{"compound": "C₁₃H₁₁ClF₃NO₂", "space_group": "No. 2", "method": "r2SCAN+rVV10", "occupation n_2p per N atom": 3.5, "DOS-weighted average of E − E_VBM over occupied N 2p states [eV]": -5.75, "occupation n_3p per Cl atom": 5.0, "DOS-weighted average of E − E_VBM over occupied Cl 3p states [eV]": -3.07, "occupation n_2p per F atom": 5.1, "DOS-weighted average of E − E_VBM over occupied F 2p states [eV]": -6.01}